Calculated properties

Q: What does PET-OMat-S (machine-learned potential) give for PtNi5 [Pmmm]?
A: The volume is 11.7 Å³/atom.

Task: estimate the DFT-PBEsol result for ordered Mg0.5Cd0.5Se0.5S0.5 [Cm].
Answer: mean distance from S to its 4 nearest neighbours 2.503 Å and mean distance from Se to its 4 nearest neighbours 2.588 Å

Task: estimate the SevenNet-0 (machine-learned potential) result for HfZrTiSiO8 [P2].
Answer: shear modulus (Hill average) 46.76 GPa, Young's modulus (Hill average) 129.2 GPa, highest zone-centre vibration of the computed cell 832.3 cm⁻¹, Poisson's ratio (Hill average) 0.382, longitudinal speed of sound in a polycrystal 6.778 km/s and transverse speed of sound in a polycrystal 2.964 km/s

Q: What does DFT-r2SCAN give for TiTaO4 [I4_1md]?
A: The density is 7.152 g/cm³, the mean distance to the nearest neighbour is 1.970 Å, the lattice constant a is 6.664 Å, the lattice constant c is 6.123 Å and the mean distance from Ti to its 6 nearest neighbours is 2.049 Å.

Q: What does DFT-HSE06 give for the (010) surface of Ge2BiSbTe5 [Cm] (12.3 Å film) (remark: doubtful: the step to a band edge, which was taken from another method's bands, may not hold here)?
A: The ionization energy is 5.05 eV.

Task: estimate the DFT-PBEsol result for the (110) surface of Sb2AsS2 [C2/m] (3.7 Å film).
Answer: density of states within about 0.2 eV of the Fermi level 0.155 states/eV per atom

Task: estimate the DFT-r2SCAN result for a neutral Ga vacancy (V_Ga) in GaSc3O6 [R-3] (40-atom host supercell, chemical potentials taken from the elemental phases).
Answer: defect formation energy 10.50 eV

Q: What does DFT-r2SCAN give for the (010) surface plane of ordered Sn0.5Si0.5O2 [P2_12_12] (9.8-Å-thick slab)?
A: The surface energy is 1.12 J/m2.

Q: What does PBE+D3(BJ) give for a sheet of As2Sb2Se3Te3 [Cm] (2 layers)?
A: The cleavage energy is 0.61 J/m2.

Task: estimate the DFT-PBE result for a neutral Pd vacancy (V_Pd) in RuPdSi4 [R-3m] (24-atom host supercell, chemical potentials taken from the elemental phases).
Answer: defect formation energy 1.98 eV

Q: What does PW91 give for RuIr3Si8 [Cmmm] (remark: doubtful: it includes the strain energy of another functional's geometry)?
A: The energy of formation is -0.41 eV/atom.

Task: estimate the MACE-MPA-0+D3(BJ) (machine-learned potential) result for a Li-for-Na substitution (Li_Na) (9-fold site) in Na6S5O [P3] (1 out of 18).
Answer: substitution energy -0.06 eV

Q: What does DFT-PBE give for a neutral Co vacancy (V_Co) in Co2ZrSi2 [I4/mmm] (supercell size: 25 atoms)?
A: The density of states within about 0.4 eV of the Fermi level is 0.572 states/eV per atom.

Task: estimate the revTPSS result for the (100) surface plane of low cristobalite (SiO2) (10.1-Å-thick slab) (remark: doubtful: it includes the strain energy of another functional's geometry).
Answer: surface energy 2.01 J/m2
In the lab, SiO2 (amorphous) shows a mean surface energy of 0.26 J/m² (296 K, total surface energy (enthalpy), heat of solution).

Q: What does DFT-PBEsol give for YCo4Ni [Cmmm]?
A: The volume is 13.1 Å³/atom.

Task: estimate the SevenNet-l3i5 (machine-learned potential) result for Co3Fe2Ni [Pmm2].
Answer: volume 10.9 Å³/atom